## hydrogen-covered Si$_{0.5}$Ge$_{0.5}$ (001) surface with 2×1 periodicity, apart from the reaction site, with in-plane lattice constrained to silicon (ε = −2.0%), reaction SiH2Cl2(g) → SiH2Cl* + Cl* (dissociative adsorption) at the two atoms of one dimer (bare Si and bare Si), lateral cell area of 2.36 nm²
r2SCAN+rVV10 results
remark: one random arrangement of the alloy
product-state bond length of the newly formed Si–Si bond: 2.33 angstrom
new Cl-Si bond length in the product: 2.08 angstrom

## clean stepped Si(001)-2×1 with rebonded SB steps, reaction Si2H6(g) → Si2H5* + H* (dissociative adsorption) at the two atoms of the upper terrace's last dimer (bare Si and bare Si), lateral cell area of 4.73 nm²
r2SCAN+rVV10 results
remark: the steps were kept buckled, though a level form with spins is lower in some methods
product-state bond length of the newly formed Si–Si bond: 2.34 angstrom
new H-Si bond length in the product: 1.49 angstrom

## clean Si(001)-2×1 with a single Ga atom immediately beneath the site, reaction SiH3CH3(g) → SiH2CH3* + H* (dissociative adsorption) at the two atoms of one dimer (bare Si and bare Si), lateral cell area of 2.36 nm²
r2SCAN+rVV10 results
product-state bond length of the newly formed Si–Si bond: 2.34 angstrom
new H-Si bond length in the product: 1.49 angstrom

## clean Si$_{0.25}$Ge$_{0.75}$(001)-(2×1) surface of a layer commensurate with the silicon lattice (−3.0% in-plane strain), reaction Si2H6(g) → Si2H5* + H* (dissociative adsorption) at the two atoms of one dimer (bare Si and bare Si), lateral cell area of 2.36 nm²
r2SCAN+rVV10 results
remark: one random arrangement of the alloy
product-state bond length of the newly formed Si–Si bond: 2.34 angstrom
new H-Si bond length in the product: 1.49 angstrom